Relaxed structures from a DFT study of interstitial O near the interface of amorphous Al2O3 on amorphous SiO2

They can include metastable forms and reference structures, such as a clean host or a free molecule. Learned potentials proposed many of the starting structures, and made any amorphous part.

A periodic cell (Al52O149Si35, charge -1, net moment 1 μB), relaxed in HSE06:
236
Lattice="11 0 0 0 11 0 0 0 24.3453" pbc="T T T"
Al 5.381 1.004 0.096
Al 2.495 2.846 0.136
Al 1.864 8.976 0.069
Si 7.058 7.508 0.293
O 3.852 8.913 0.255
O 0.969 2.041 0.368
Si 8.924 5.331 0.39
O 3.04 6.069 0.35
O 4.138 2.183 0.475
O 10.924 9.49 0.537
Al 6.032 4.911 0.565
O 2.184 10.652 0.654
Al 0.423 0.31 0.796
Al 10.511 2.897 0.853
O 7.683 4.467 1.147
Al 9.964 7.951 1.077
O 9.677 1.377 1.219
O 6.021 6.611 1.221
O 8.107 8.38 1.216
Al 3.654 10.203 1.545
O 9.554 6.179 1.647
O 1.83 8.107 1.646
O 5.122 0.198 1.706
O 2.631 3.576 1.781
Al 2.412 6.454 1.903
O 5.462 4.136 2.038
Al 4.21 2.96 2.139
O 10.876 3.605 2.425
Al 8.559 1.24 2.56
O 0.514 10.911 2.63
O 10.504 8.453 2.662
Al 7.463 9.087 2.829
O 7.518 10.839 2.767
Al 7.149 4.15 2.947
O 1.218 5.582 2.875
Al 5.426 6.814 2.948
Al 1.167 9.247 2.89
O 7.127 2.279 2.993
Al 10.324 5.248 2.953
O 5.87 8.468 3.033
Al 5.945 0.87 3.211
Al 1.526 3.732 3.154
O 3.672 6.542 3.222
O 3.026 9.944 3.16
O 4.439 2.022 3.618
O 8.746 4.457 3.683
O 1.634 2.061 3.94
O 6.335 5.614 3.942
Al 0.301 0.946 4.001
O 9.559 1.388 4.014
O 8.409 8.397 4.119
O 2.756 4.12 4.426
O 10.229 6.25 4.382
Al 10.199 7.978 4.358
O 0.961 8.608 4.548
Al 3.857 10.331 4.644
O 5.551 10.869 4.66
Al 3.037 5.798 4.759
Al 3.147 2.383 4.964
Al 9.129 5.186 5.337
Al 9.368 2.355 5.475
O 10.85 3.246 5.492
O 0.223 10.943 5.522
O 2.992 0.564 5.598
O 3.57 8.848 5.598
O 4.392 5.742 5.838
Al 6.214 5.946 5.756
Al 7.883 8.216 5.803
O 8.002 6.389 6.014
Al 1.892 8.367 5.959
O 8.347 3.657 6.066
O 1.994 6.627 6.115
O 7.968 10.04 6.124
Al 6.5 0.043 6.204
O 6.112 7.732 6.189
O 9.827 8.335 6.221
Al 9.685 10.422 6.47
Al 1.605 0.177 6.596
O 6.55 1.677 6.605
O 3.506 2.992 6.687
O 9.435 1.219 6.805
O 10.28 5.46 6.752
Al 4.732 8.552 6.867
O 6.077 4.606 7.03
Al 10.956 3.912 7.064
Al 7.082 3.18 7.155
Al 4.316 4.572 7.261
O 5.601 10.017 7.257
O 1.705 9.532 7.353
Al 9.798 6.911 7.604
O 1.265 1.46 7.734
O 1.523 4.247 7.706
Al 1.817 5.961 7.797
Al 2.501 2.826 8.248
O 10.124 10.464 8.211
Al 10.496 1.301 8.347
O 3.505 5.876 8.34
O 10.112 3.096 8.414
O 0.451 6.956 8.463
O 8.759 8.106 8.545
O 4.004 8.75 8.511
O 8.691 5.685 8.762
O 7.332 3.294 8.962
O 4.231 3.629 8.987
Al 2.434 9.378 9.005
Al 5.708 9.6 8.99
Al 8.929 9.699 9.239
O 7.316 10.373 9.339
Al 8.952 4.041 9.351
Al 7.734 6.99 9.418
O 6.214 7.911 9.634
O 5.053 0.106 9.716
Al 5.809 3.644 9.842
O 1.922 2.726 9.947
O 2.423 10.845 9.967
Al 3.694 5.327 10.118
O 10.825 1.017 10.189
O 1.745 5.445 10.215
Al 0.672 6.867 10.234
O 1.889 8.202 10.297
O 5.603 5.282 10.404
Al 6.659 0.628 10.518
Al 1.574 1.23 10.801
O 8.281 1.213 10.923
O 9.729 4.144 10.907
O 9.507 9.859 10.852
O 5.911 2.401 11.118
O 3.996 6.861 11.109
Al 4.012 10.811 11.094
Si 9.638 0.405 11.208
O 7.773 6.733 11.15
Al 5.846 6.956 11.218
O 10.32 7.238 11.199
Al 1.522 3.943 11.288
Si 2.922 7.968 11.607
O 3.321 4.134 11.697
O 3.67 9.312 11.873
O 5.796 10.899 11.942
O 3.096 0.988 12.036
O 0.933 2.341 12.194
Si 9.048 7.059 12.153
O 7.57 3.968 12.298
Si 9.152 4.275 12.408
Si 6.416 2.937 12.62
O 0.905 4.915 12.632
O 10.159 0.614 12.722
O 2 7.348 12.758
O 5.998 7.739 12.789
O 9.253 5.739 13.058
O 8.563 8.224 13.161
Si 10.775 1.993 13.312
Si 3.689 3.999 13.291
O 9.731 3.186 13.419
O 5.29 3.828 13.362
Si 6.066 0.215 13.503
O 6.83 1.658 13.525
Si 1.649 5.963 13.564
Si 3.219 1.079 13.669
Si 7.061 8.382 13.802
O 3.09 2.657 14.001
O 3.072 5.287 14.056
O 6.863 9.985 14.126
O 4.62 0.467 14.18
O 2.08 0.152 14.33
O 0.149 1.713 14.85
O 0.702 6.42 14.765
O 6.996 7.692 15.262
Si 1.078 0.587 15.527
O 0.257 10.365 16.139
Si 10.993 6.498 16.191
O 9.799 5.416 16.377
O 10.371 7.972 16.436
O 1.978 1.27 16.655
Si 6.85 7.784 16.861
Si 10.694 9.329 17.246
O 1.13 6.213 17.286
O 5.413 7.183 17.286
O 7.059 9.358 17.319
O 8.121 1.133 17.541
O 7.829 6.693 17.54
O 1.676 3.67 17.576
Si 8.832 5.446 17.684
O 8.143 3.955 17.806
O 3.141 8.087 17.857
Si 1.888 2.142 17.989
O 9.421 9.942 18.002
Si 7.938 10.549 18.052
Si 1.863 5.136 18.215
O 3.437 5.516 18.233
Si 4.205 6.952 18.302
O 0.728 8.998 18.423
Si 7.966 2.487 18.496
O 3.262 1.958 18.818
O 0.701 1.553 18.936
Si 2.243 8.9 18.911
O 2.84 10.382 18.943
O 9.735 5.877 18.954
O 6.479 2.261 19.127
O 7.259 10.768 19.52
O 1.131 5.125 19.666
Si 3.313 0.656 19.785
O 9.006 2.454 19.755
O 4.654 7.133 19.855
Si 6.305 0.963 20.103
O 4.81 0.419 20.226
Si 10.69 5.629 20.237
O 2.346 8.13 20.328
Si 0.678 1.182 20.528
O 10.645 10.977 20.814
O 2.216 0.868 20.97
O 9.816 4.605 21.117
Si 3.639 7.488 21.092
Si 9.625 3.031 21.152
O 10.969 6.83 21.233
O 0.114 2.435 21.354
O 6.634 1.423 21.585
O 3.343 6.208 22.005
O 4.317 8.656 21.963
O 9.889 8.901 22.166
Si 10.03 10.482 22.246
O 8.71 2.654 22.416
O 8.564 0.05 22.601
Si 10.946 7.732 22.563
Si 7.728 1.418 22.754
O 1.421 8.28 22.917
O 2.606 3.964 23.199
Si 3.502 5.292 23.35
Si 4.868 9.219 23.346
O 5.03 10.793 23.293
O 0.068 10.986 23.374
O 5.079 4.895 23.515
O 6.282 8.466 23.649
O 7.869 6.303 23.883
O 10.342 7.061 23.911
O 6.971 1.612 24.156
O 9.925 4.214 24.231

A periodic cell (Al52O149Si35, charge -2), relaxed in HSE06:
236
Lattice="11 0 0 0 11 0 0 0 24.3453" pbc="T T T"
Al 5.375 0.996 0.102
Al 1.754 8.905 0.102
Al 2.518 2.851 0.179
Si 9.109 5.485 0.311
Si 7.068 7.547 0.297
O 3.891 8.861 0.292
O 3.059 6.05 0.361
O 1.015 2.044 0.461
O 4.159 2.189 0.504
Al 6.205 4.968 0.511
O 10.996 9.37 0.497
Al 0.427 0.239 0.648
O 2.194 10.597 0.573
Al 10.53 2.909 0.846
O 7.839 4.543 1.149
Al 10.005 8.034 1.119
O 9.63 1.434 1.188
O 6.043 6.65 1.23
O 8.12 8.4 1.23
Al 3.64 10.183 1.511
O 5.125 0.177 1.706
O 9.663 6.24 1.679
O 1.84 8.058 1.701
O 2.696 3.636 1.806
Al 2.46 6.428 1.925
O 5.573 4.162 1.975
Al 4.288 3.023 2.127
O 10.92 3.643 2.419
Al 8.566 1.252 2.54
O 0.507 10.922 2.559
O 10.441 8.505 2.744
O 7.53 10.844 2.781
Al 7.23 4.167 2.893
Al 5.466 6.813 2.949
Al 7.476 9.09 2.851
Al 1.108 9.249 2.852
O 7.147 2.289 2.987
Al 10.363 5.264 2.982
O 1.29 5.592 2.984
O 5.885 8.472 3.08
O 3.017 9.967 3.136
Al 5.955 0.877 3.193
Al 1.56 3.723 3.162
O 3.726 6.518 3.225
O 4.477 2.058 3.605
O 8.793 4.451 3.712
Al 0.313 0.935 3.938
O 1.65 2.049 3.938
O 9.578 1.4 3.994
O 6.378 5.619 3.952
O 8.387 8.387 4.161
O 10.242 6.262 4.419
Al 10.193 7.989 4.396
O 2.782 4.095 4.456
O 0.966 8.63 4.548
Al 3.863 10.326 4.607
Al 3.023 5.788 4.728
O 5.553 10.887 4.657
Al 3.174 2.371 4.951
Al 9.391 2.375 5.444
Al 9.138 5.195 5.352
O 10.868 3.269 5.493
O 0.222 10.956 5.497
O 3.013 0.561 5.588
O 3.581 8.853 5.585
O 4.386 5.741 5.829
Al 6.216 5.942 5.752
Al 7.872 8.221 5.832
Al 1.904 8.375 5.936
O 8.362 3.658 6.083
O 8.015 6.393 6.06
O 1.995 6.635 6.105
O 7.964 10.049 6.148
Al 6.491 0.051 6.198
O 6.112 7.722 6.223
O 9.83 8.35 6.246
Al 9.688 10.44 6.452
Al 1.609 0.186 6.563
O 6.54 1.675 6.64
O 3.516 2.979 6.702
O 9.447 1.237 6.785
O 10.289 5.462 6.778
Al 4.727 8.556 6.86
O 6.072 4.606 7.037
Al 10.959 3.912 7.069
Al 7.085 3.182 7.154
Al 4.308 4.577 7.244
O 1.709 9.542 7.339
O 5.595 10.02 7.255
Al 9.789 6.92 7.599
O 1.268 1.455 7.728
O 1.526 4.249 7.714
Al 1.806 5.97 7.769
Al 2.501 2.824 8.242
O 10.114 10.477 8.202
Al 10.497 1.304 8.329
O 3.49 5.882 8.335
O 10.119 3.095 8.424
O 0.449 6.963 8.465
O 3.999 8.753 8.511
O 8.75 8.108 8.552
O 8.69 5.687 8.78
O 7.334 3.297 8.967
O 4.223 3.647 9.003
Al 2.424 9.379 8.989
Al 5.699 9.603 8.983
Al 8.919 9.707 9.224
O 7.305 10.377 9.34
Al 8.953 4.041 9.35
Al 7.727 6.991 9.421
O 6.209 7.915 9.641
O 5.043 0.106 9.718
Al 5.809 3.651 9.837
O 1.921 2.723 9.947
O 2.414 10.838 9.971
Al 3.688 5.323 10.103
O 10.819 1.016 10.185
O 1.738 5.444 10.234
Al 0.668 6.866 10.23
O 1.883 8.205 10.296
O 5.605 5.287 10.409
Al 6.65 0.63 10.514
Al 1.566 1.227 10.794
O 9.498 9.858 10.84
O 8.272 1.211 10.928
O 9.723 4.136 10.913
O 5.907 2.405 11.117
O 3.989 6.858 11.104
Al 4 10.803 11.091
Si 9.632 0.403 11.199
O 7.77 6.738 11.156
Al 5.838 6.959 11.215
O 10.323 7.236 11.211
Al 1.521 3.94 11.292
Si 2.915 7.963 11.602
O 3.317 4.128 11.704
O 3.662 9.307 11.88
O 5.789 10.898 11.94
O 3.092 0.985 12.035
O 0.928 2.332 12.194
Si 9.046 7.056 12.157
O 7.565 3.967 12.311
Si 9.149 4.269 12.413
Si 6.409 2.936 12.62
O 0.902 4.899 12.648
O 10.151 0.605 12.715
O 1.998 7.339 12.757
O 5.988 7.74 12.787
O 9.25 5.734 13.061
O 8.556 8.214 13.173
Si 10.769 1.981 13.311
Si 3.683 3.994 13.295
O 9.726 3.176 13.421
O 5.283 3.824 13.369
Si 6.059 0.212 13.5
O 6.82 1.656 13.525
Si 1.644 5.958 13.569
Si 3.212 1.073 13.667
Si 7.05 8.379 13.804
O 3.084 2.65 14.003
O 3.068 5.283 14.063
O 6.859 9.984 14.123
O 4.614 0.461 14.18
O 2.072 0.143 14.323
O 0.138 1.696 14.848
O 0.697 6.424 14.767
O 6.961 7.691 15.263
Si 1.081 0.583 15.531
Si 10.982 6.492 16.194
O 0.271 10.363 16.162
O 9.773 5.421 16.355
O 10.377 7.972 16.447
O 1.998 1.29 16.628
Si 6.815 7.776 16.864
O 1.111 6.182 17.285
O 5.377 7.173 17.29
O 7.031 9.347 17.324
Si 10.689 9.329 17.265
O 8.092 1.123 17.526
O 7.797 6.678 17.525
O 1.64 3.652 17.622
Si 8.802 5.431 17.662
O 8.108 3.942 17.767
O 3.094 8.048 17.867
Si 1.872 2.115 17.995
O 9.395 9.934 17.986
Si 7.912 10.543 18.054
Si 1.833 5.123 18.245
O 3.413 5.494 18.258
Si 4.177 6.934 18.319
Si 7.931 2.48 18.48
O 0.712 9.002 18.452
O 3.244 1.934 18.827
O 0.687 1.468 18.892
O 9.704 5.853 18.931
Si 2.23 8.882 18.936
O 2.872 10.346 18.932
O 6.441 2.252 19.101
O 7.226 10.769 19.513
O 8.965 2.464 19.734
O 1.093 5.153 19.688
Si 3.292 0.629 19.795
O 4.638 7.136 19.861
Si 6.283 0.971 20.11
Si 10.633 5.631 20.24
O 4.789 0.426 20.255
O 2.334 8.117 20.355
Si 0.631 1.14 20.504
O 10.55 10.979 20.755
O 2.167 0.807 20.95
Si 9.614 3.019 21.132
O 9.757 4.602 21.108
Si 3.633 7.473 21.121
O 0.127 2.476 21.235
O 10.852 6.855 21.218
O 6.638 1.462 21.571
O 3.381 6.172 22.009
O 4.307 8.646 21.984
O 9.949 8.958 22.245
Si 10.042 10.557 22.276
O 8.746 2.611 22.415
O 8.505 0.004 22.58
Si 10.891 7.7 22.593
Si 7.729 1.398 22.753
O 1.408 8.071 22.977
O 0.032 0.298 23.248
O 2.671 3.94 23.217
O 4.994 10.791 23.299
Si 3.557 5.275 23.374
Si 4.86 9.211 23.373
O 5.141 4.917 23.529
O 6.307 8.504 23.64
O 7.814 6.298 23.889
O 10.178 6.966 23.893
O 6.958 1.61 24.143
O 10.034 4.266 24.206

A periodic cell (Al52O149Si35, charge +2), relaxed in HSE06:
236
Lattice="11 0 0 0 11 0 0 0 24.3453" pbc="T T T"
Al 5.417 1.035 0.079
Al 2.505 2.841 0.077
O 10.696 7.771 0.127
O 0.93 2.054 0.242
O 3.808 8.943 0.213
O 2.975 6.084 0.349
Si 6.959 7.504 0.338
O 4.166 2.226 0.446
Si 8.721 5.199 0.417
Al 5.809 4.883 0.655
Al 10.483 2.888 0.832
O 2.263 10.753 0.757
Al 0.558 0.458 0.966
O 7.483 4.439 1.16
O 5.916 6.604 1.24
O 9.739 1.362 1.307
O 7.951 8.354 1.367
O 9.485 6.044 1.62
Al 9.616 7.786 1.551
O 1.736 8.209 1.553
Al 3.723 10.182 1.575
O 5.144 0.237 1.713
O 2.553 3.473 1.764
Al 2.328 6.522 1.877
Al 4.137 2.893 2.155
O 5.319 4.146 2.153
O 10.843 3.566 2.417
Al 8.547 1.251 2.601
O 10.47 8.59 2.745
O 0.534 10.893 2.669
O 1.132 5.579 2.781
O 7.493 10.863 2.814
Al 1.237 9.255 2.95
O 7.104 2.302 3.013
Al 7.04 4.153 3.007
Al 10.297 5.177 2.968
Al 5.324 6.829 2.988
Al 7.309 9.139 2.971
Al 1.497 3.723 3.148
O 5.722 8.499 3.059
O 3.562 6.574 3.232
O 3.046 9.894 3.179
Al 5.923 0.897 3.25
O 4.394 1.988 3.639
O 8.689 4.48 3.674
O 6.3 5.65 3.948
O 1.583 2.06 3.971
Al 0.27 0.923 4.06
O 9.542 1.379 4.055
O 8.354 8.373 4.136
O 10.17 6.275 4.327
O 2.708 4.129 4.409
Al 10.202 8.018 4.447
O 0.997 8.55 4.569
Al 3.867 10.303 4.68
O 5.557 10.856 4.676
Al 3.011 5.795 4.806
Al 3.124 2.372 4.988
Al 9.107 5.202 5.356
Al 9.349 2.343 5.517
O 10.816 3.294 5.458
O 0.22 10.903 5.542
O 2.971 0.546 5.59
O 3.581 8.832 5.638
O 4.394 5.716 5.831
Al 6.203 5.962 5.786
Al 7.876 8.214 5.858
O 7.984 6.39 6.015
Al 1.911 8.345 6.016
O 8.361 3.675 6.073
O 7.982 10.041 6.132
Al 6.516 0.047 6.223
O 1.997 6.605 6.162
O 6.104 7.741 6.214
O 9.83 8.334 6.235
O 6.615 1.699 6.536
Al 9.686 10.43 6.523
Al 1.608 0.156 6.628
O 3.512 2.983 6.673
O 10.291 5.481 6.719
O 9.469 1.226 6.838
Al 4.744 8.571 6.921
O 6.089 4.606 7.023
Al 10.973 3.927 7.066
Al 7.097 3.19 7.177
Al 4.335 4.549 7.276
O 5.62 10.037 7.284
O 1.712 9.523 7.385
O 1.273 1.469 7.725
O 1.55 4.238 7.691
Al 9.833 6.905 7.659
Al 1.853 5.945 7.878
O 10.143 10.471 8.247
Al 2.525 2.811 8.262
O 3.558 5.864 8.346
Al 10.528 1.313 8.396
O 10.131 3.115 8.41
O 0.47 6.949 8.481
O 8.781 8.117 8.549
O 4.019 8.772 8.545
O 8.733 5.69 8.751
O 7.353 3.3 8.965
O 4.26 3.595 8.968
Al 2.455 9.403 9.045
Al 5.733 9.619 9.027
Al 8.958 9.698 9.288
Al 8.973 4.044 9.376
Al 7.751 6.99 9.411
O 7.346 10.368 9.379
O 6.231 7.904 9.605
O 5.092 0.141 9.728
O 1.938 2.727 9.948
Al 5.826 3.63 9.859
O 2.454 10.881 9.976
Al 3.735 5.328 10.143
O 10.865 1.034 10.217
O 1.779 5.45 10.155
Al 0.696 6.88 10.262
O 1.909 8.213 10.309
O 5.62 5.277 10.392
Al 6.692 0.646 10.552
Al 1.613 1.244 10.847
O 8.323 1.232 10.92
O 9.761 4.152 10.918
O 9.543 9.884 10.895
O 5.949 2.408 11.138
O 7.786 6.722 11.136
O 4.013 6.864 11.107
Al 4.058 10.854 11.115
Si 9.678 0.437 11.245
Al 5.863 6.96 11.198
O 10.319 7.269 11.172
Al 1.545 3.945 11.268
Si 2.966 7.994 11.607
O 3.337 4.147 11.688
O 3.731 9.329 11.836
O 5.823 10.925 11.965
O 3.104 0.992 12.071
Si 9.058 7.08 12.141
O 0.966 2.396 12.217
O 7.61 3.974 12.311
Si 9.184 4.298 12.425
O 0.924 5.041 12.519
Si 6.452 2.951 12.646
O 6.008 7.789 12.732
O 10.197 0.663 12.75
O 2.042 7.41 12.771
O 9.284 5.772 13.05
O 8.571 8.263 13.117
Si 3.716 4.01 13.289
Si 10.82 2.034 13.356
O 5.315 3.855 13.353
Si 6.096 0.233 13.533
O 6.869 1.673 13.544
O 9.798 3.246 13.454
Si 1.682 6.018 13.545
Si 3.248 1.097 13.71
Si 7.072 8.399 13.767
O 3.117 2.681 14.013
O 3.072 5.298 14.031
O 6.878 9.986 14.142
O 4.655 0.495 14.205
O 2.125 0.177 14.392
O 0.697 6.424 14.719
O 0.205 1.742 14.886
O 7.004 7.605 15.166
Si 1.072 0.561 15.562
O 0.218 10.296 16.034
Si 0.004 6.437 16.156
O 9.829 5.325 16.279
O 10.387 7.896 16.467
O 1.879 1.134 16.814
Si 6.904 7.715 16.766
O 1.166 6.136 17.221
O 5.46 7.189 17.245
O 7.189 9.286 17.155
Si 10.745 9.284 17.203
O 7.847 6.585 17.43
O 8.179 1.067 17.545
O 1.796 3.601 17.595
Si 8.83 5.326 17.559
O 8.134 3.849 17.727
O 3.28 8.232 17.894
O 9.505 9.896 18.015
Si 8.005 10.455 17.962
Si 1.964 2.088 18.088
Si 1.94 5.101 18.159
O 3.479 5.581 18.188
Si 4.268 7.002 18.277
O 0.836 9.037 18.352
Si 8.074 2.415 18.501
O 3.407 1.909 18.8
O 9.746 5.725 18.832
Si 2.308 8.956 18.946
O 0.861 1.596 19.199
O 6.698 2.151 19.338
O 2.807 10.428 19.295
O 7.258 10.549 19.395
O 1.195 5.089 19.613
O 9.225 2.506 19.671
O 4.725 7.121 19.844
Si 3.456 0.748 19.926
Si 6.483 0.753 20.144
Si 10.731 5.595 20.077
O 4.939 0.433 20.346
O 2.371 8.053 20.296
Si 0.926 1.327 20.802
O 10.972 6.972 20.879
Si 3.694 7.476 21.048
Si 9.657 3.099 21.121
O 9.931 4.676 21.127
O 2.507 1.224 21.179
O 0.229 10.975 21.374
O 7.024 0.793 21.637
O 0.09 2.476 21.551
O 4.352 8.655 21.937
O 3.332 6.231 21.995
O 8.54 2.789 22.245
Si 0.144 7.854 22.16
O 9.965 8.955 22.167
Si 10.348 10.457 22.623
Si 7.9 1.413 22.8
O 1.523 8.358 22.78
O 9.106 0.358 23.037
O 2.533 4.006 23.188
Si 3.442 5.322 23.328
Si 4.856 9.251 23.314
O 4.99 10.824 23.308
O 5.008 4.904 23.529
O 10.553 6.863 23.512
O 6.266 8.509 23.696
O 7.926 6.396 23.956
O 0.18 10.28 24.037
O 7.012 1.635 24.127
O 9.755 4.139 24.234
Al 1.871 9.145 24.298

A periodic cell (Al52O148Si35), relaxed in r2SCAN:
235
Lattice="11 0 0 0 11 0 0 0 24.3453" pbc="T T T"
Al 5.398 0.979 0.119
Al 2.531 2.845 0.079
O 0.982 2.016 0.245
O 10.917 7.711 0.178
O 2.965 6.071 0.339
Si 7.059 7.491 0.261
O 4.169 2.203 0.437
Si 8.815 5.189 0.382
O 4.18 8.79 0.406
Al 5.885 4.884 0.596
O 2.211 10.529 0.592
Al 10.53 2.867 0.838
Al 0.6 0.41 0.91
O 7.556 4.417 1.108
O 6.01 6.604 1.185
O 9.726 1.363 1.253
O 8.027 8.348 1.311
Al 9.719 7.786 1.445
Al 3.679 10.042 1.525
O 9.524 6.044 1.605
O 1.858 8.223 1.6
O 5.08 0.203 1.73
O 2.593 3.502 1.751
Al 2.358 6.53 1.879
Al 4.175 2.909 2.142
O 5.369 4.153 2.091
O 10.89 3.555 2.41
Al 8.55 1.247 2.559
O 0.57 10.911 2.624
O 10.501 8.596 2.701
O 1.176 5.582 2.808
O 7.499 10.849 2.76
Al 5.378 6.812 2.937
Al 7.366 9.117 2.914
Al 1.267 9.262 2.938
O 7.107 2.287 2.989
Al 7.096 4.144 2.976
Al 10.325 5.177 2.961
Al 1.535 3.728 3.145
O 5.793 8.468 3.092
Al 5.919 0.875 3.219
O 3.621 6.561 3.21
O 3.039 9.942 3.178
O 4.433 2.018 3.638
O 8.734 4.44 3.652
O 1.639 2.051 3.938
O 6.33 5.629 3.925
Al 0.3 0.948 4.019
O 9.557 1.376 4.014
O 8.395 8.394 4.12
O 10.193 6.278 4.315
O 2.745 4.131 4.409
Al 10.218 8.013 4.406
O 1.002 8.567 4.557
Al 3.879 10.315 4.665
O 5.571 10.861 4.668
Al 3.037 5.805 4.775
Al 3.152 2.381 4.978
Al 9.129 5.196 5.326
Al 9.365 2.361 5.474
O 10.845 3.273 5.454
O 0.238 10.924 5.512
O 3.004 0.556 5.603
O 3.585 8.834 5.619
O 4.408 5.731 5.824
Al 6.22 5.956 5.76
Al 7.885 8.22 5.827
O 8.347 3.671 6.048
O 8.005 6.393 5.995
Al 1.912 8.35 5.997
O 2.003 6.609 6.141
O 7.981 10.047 6.124
Al 6.511 0.053 6.218
O 6.119 7.737 6.211
O 9.845 8.345 6.22
Al 9.695 10.433 6.486
Al 1.619 0.169 6.606
O 6.568 1.695 6.593
O 3.523 2.995 6.678
O 10.297 5.481 6.715
O 9.461 1.231 6.803
Al 4.742 8.554 6.903
Al 10.981 3.931 7.041
O 6.099 4.624 7.041
Al 7.101 3.194 7.166
Al 4.338 4.572 7.266
O 5.61 10.028 7.269
O 1.708 9.53 7.368
Al 9.825 6.905 7.628
O 1.278 1.466 7.726
O 1.549 4.245 7.696
Al 1.848 5.956 7.85
O 10.144 10.473 8.22
Al 2.525 2.821 8.257
O 3.551 5.885 8.344
Al 10.518 1.316 8.366
O 10.136 3.116 8.396
O 0.466 6.964 8.467
O 8.77 8.116 8.535
O 4.011 8.767 8.537
O 8.723 5.69 8.758
O 7.361 3.298 8.969
O 4.252 3.616 8.98
Al 2.443 9.401 9.026
Al 5.725 9.623 9.008
Al 8.95 9.704 9.256
O 7.339 10.394 9.34
Al 8.985 4.045 9.365
Al 7.747 6.993 9.415
O 6.23 7.923 9.628
O 5.072 0.135 9.724
Al 5.829 3.645 9.845
O 1.929 2.735 9.95
O 2.442 10.873 9.98
Al 3.721 5.336 10.133
O 10.845 1.036 10.203
O 1.766 5.459 10.18
Al 0.69 6.884 10.245
O 1.902 8.221 10.304
O 5.623 5.287 10.403
Al 6.684 0.653 10.527
Al 1.594 1.246 10.831
O 8.307 1.239 10.937
O 9.79 4.149 10.912
O 9.527 9.872 10.868
O 5.927 2.409 11.125
O 7.787 6.734 11.147
O 4.011 6.873 11.114
Al 4.042 10.84 11.115
Si 9.66 0.421 11.229
Al 5.864 6.97 11.219
O 10.326 7.255 11.186
Al 1.522 3.958 11.28
Si 2.945 7.991 11.612
O 3.331 4.148 11.691
O 3.701 9.332 11.876
O 5.828 10.915 11.954
O 3.11 0.998 12.072
O 0.956 2.362 12.218
Si 9.063 7.072 12.152
O 7.609 3.979 12.267
Si 9.192 4.288 12.414
Si 6.45 2.959 12.62
O 0.913 4.954 12.607
O 10.187 0.625 12.744
O 2.011 7.38 12.757
O 6.012 7.775 12.776
O 9.277 5.756 13.062
O 8.585 8.249 13.149
Si 10.801 2.006 13.343
O 5.319 3.861 13.349
Si 3.714 4.023 13.288
O 9.757 3.204 13.441
Si 6.106 0.239 13.516
O 6.873 1.684 13.528
Si 1.663 5.99 13.553
Si 3.252 1.107 13.708
Si 7.083 8.402 13.793
O 3.118 2.69 14.023
O 3.088 5.316 14.044
O 6.896 10.002 14.145
O 4.664 0.502 14.199
O 2.139 0.189 14.421
O 0.709 6.444 14.749
O 0.178 1.723 14.883
O 7.018 7.667 15.233
Si 1.071 0.574 15.579
O 0.24 10.299 16.079
Si 10.992 6.461 16.171
O 9.808 5.355 16.303
O 10.348 7.917 16.471
O 1.854 1.18 16.834
Si 6.896 7.758 16.833
Si 10.725 9.287 17.234
O 1.14 6.176 17.263
O 5.446 7.215 17.295
O 7.146 9.331 17.275
O 7.848 6.632 17.501
O 8.18 1.105 17.59
O 1.72 3.632 17.615
Si 8.832 5.364 17.605
O 8.119 3.89 17.752
O 3.231 8.215 17.947
O 9.495 9.925 18.045
Si 8.003 10.504 18.048
Si 1.891 2.12 18.123
Si 1.91 5.126 18.194
O 3.465 5.576 18.203
Si 4.245 7.004 18.318
O 0.782 8.979 18.4
Si 8.035 2.462 18.536
O 3.328 1.964 18.859
O 9.76 5.72 18.873
Si 2.259 8.958 18.988
O 0.778 1.604 19.217
O 2.722 10.468 19.208
O 6.602 2.202 19.277
O 7.321 10.655 19.518
O 1.203 5.112 19.662
O 9.137 2.548 19.752
Si 3.389 0.739 19.921
O 4.691 7.131 19.887
Si 10.742 5.647 20.14
O 4.888 0.374 20.248
Si 6.411 0.841 20.158
O 2.365 8.15 20.392
Si 0.843 1.281 20.823
O 10.981 7.043 20.871
Si 3.677 7.496 21.11
O 2.431 1.144 21.19
Si 9.635 3.134 21.196
O 9.952 4.702 21.184
O 0.103 10.933 21.346
O 0.052 2.449 21.594
O 6.793 1.093 21.672
O 3.251 6.234 22.002
O 4.32 8.627 22.046
O 9.864 8.869 22.221
O 8.532 2.839 22.339
Si 0.184 7.85 22.252
Si 10.19 10.395 22.584
Si 7.811 1.475 22.833
O 8.916 0.299 22.889
O 2.561 3.974 23.158
Si 3.435 5.314 23.332
O 5.048 10.771 23.316
Si 4.964 9.187 23.4
O 5.019 4.927 23.495
O 10.729 6.721 23.462
O 6.442 8.465 23.529
O 8.014 6.361 23.896
O 10.991 10.292 24.027
O 6.989 1.639 24.207
O 9.852 4.12 24.216
Al 1.443 8.951 24.243
